We ran r²SCAN on a Ga atom (bonded to 4 O; 3.55 Å from the defect) at an O vacancy (charge 0; the missing O was bonded to 3 In and 1 Zn; nearest metals In at 1.7 Å, Zn at 1.7 Å, In at 2.3 Å, In at 2.6 Å and Ga at 3.6 Å) in amorphous InGaZnO4 (a-InGaZnO4) (remark: such values missed their lab check; a learned potential made the glass; the sign means little, as η is near 1) and found that its quadrupole coupling C_Q of ⁷¹Ga is 13.3 MHz and its field-gradient asymmetry η is 0.90.

When Ru(dmbd)(CO)3 adsorbed on Ru(0001) (dmbd: 2,3-dimethylbutadiene) is calculated with detailed balance with unit sticking on rev-vdW-DF2 (remark: this method missed its lab check on binding energies; a ligand is bound by another atom than usual; some starts fell apart, so it may be short-lived), the log10 of the desorption rate constant in s⁻¹ (200 °C) is -20.1, the log10 of the desorption rate constant in s⁻¹ (300 °C) is -13.1 and the log10 of the desorption rate constant in s⁻¹ (400 °C) is -8.2.

We ran transition-state theory on ωB97M-V//r²SCAN+rVV10 on the reaction O-H* + Hf(NEtMe)4 → O-Hf(NEtMe)3* + HNEtMe (Hf(NEtMe)4 = tetrakis(ethylmethylamido)hafnium) at a full inhibitor layer of (dimethylamino)trimethylsilane (bound by SiMe3(NMe2) + H* → SiC3H9* + C2H7N; 2.5 per nm²), less one molecule per cell, on amorphous HfO2 with 6.7 OH/nm² (1.19 nm² cell, gas at 10 Pa) (remark: not checked against measurements; crowded by its periodic images; one patch of a glass that a learned potential made; the top may be a constrained point on the way into the layer; with estimated vibrations) and found that its log10 of the net rate per site in s⁻¹, ignoring competing reactions (150 °C) is 1.6, its log10 of the net rate per site in s⁻¹, ignoring competing reactions (250 °C) is -0.4 and its log10 of the net rate per site in s⁻¹, ignoring competing reactions (350 °C) is -1.7.

When an ordered monolayer of the amine C18H39N (R-NH2 → RNH2*, R = octadecyl) on clean Cu(100) single-crystal surface is calculated with rev-vdW-DF2 (remark: this kind of calculation missed its lab check; at one density or more, not every molecule is bonded to the surface), the packing density with the lowest energy per molecule (out of 3.94, 4.51 and 5.26) is 3.94 molecules/nm².